Within HISS, a sheet of Hf5S6Se4 (C2/m) (1 layer) is found to have a conduction band minimum below the vacuum level of 4.85 eV.
Within MS-B86bl, the (101) surface of GeSi4 (I41/amd) (11.5 Å film, hydrogen-capped) is found to have a conduction band minimum below the vacuum level of 3.43 eV.
The (100) facet of hafnium germanate (HfGeO4) (P-42_1m) (6.9 Å thin film) was studied in r²SCAN, where its conduction band minimum below the vacuum level equals 4.04 eV.
The (11-20) facet of SrMg2P2 (P-3m1) (10.7 Å thin film) was studied in r²SCAN, where its conduction band minimum below the vacuum level equals 2.62 eV.
Within r²SCAN, a two-dimensional crystal of Sb6S4Te5 (C2/m) (thickness of 2 layers) is found to have a conduction band minimum below the vacuum level of 4.63 eV.
The (010) surface of Ga2AlP3 (Cc) (17.3 Å film) was studied in vdW-DF-cx, where its conduction band minimum below the vacuum level equals 4.38 eV.
A sheet of Hf3S4Se2 (P31m) (3 layers) was studied in vdW-DF3-opt2 (remark: doubtful), where its conduction band minimum below the vacuum level equals 5.23 eV.
Within r2SCAN+SOC, the (11-20) facet of KZnSb (P-6m2) (11.2 Å thin film) is found to have a conduction band minimum below the vacuum level of 2.79 eV.
Within HSE06, the (001) facet of CsTlF2 (C2/m) (10.8 Å thin film) is found to have a conduction band minimum below the vacuum level of 1.55 eV.
A (100) surface slab of Mg2TaN3 (film thickness ca. 10 Å, Miller–Bravais indices {11-20} in the hexagonal parent, Zn substitution at the outermost Mg positions) was studied in TM, where its conduction band minimum below the vacuum level equals 3.36 eV.
Within HSE06, the (100) facet of Na2PtS2 (Cmc2_1) (3.6 Å thin film) is found to have a conduction band minimum below the vacuum level of 2.67 eV.
Tin incorporated on the hafnium sublattice (Sn(Hf)) (next to 2 S and 4 Se) in a sheet of Hf2Zr3S7Se3 (site fraction 1/4) was studied in optB86b-vdW, where its conduction band minimum below the vacuum level equals 5.68 eV.
Within PBEsol, the (100) surface of Ba2CaB2S6 (C2/m) (9.9 Å film) is found to have a conduction band minimum below the vacuum level of 2.24 eV.
A (100) surface slab of KNa2VO4 (thickness t ≈ 14 Å (ordered-cell indices), Se substitution at the outermost O sites) was studied in r²SCAN, where its conduction band minimum below the vacuum level equals 4.48 eV.
Within r2SCAN+SOC, the (11-20) facet of Ca2AgAuAs2 (P-6m2) (8.8 Å thin film) is found to have a conduction band minimum below the vacuum level of 3.45 eV.
Within LDA, a (001) surface slab of BaCaSn (ca. 10 Å thick) is found to have a conduction band minimum below the vacuum level of 2.35 eV.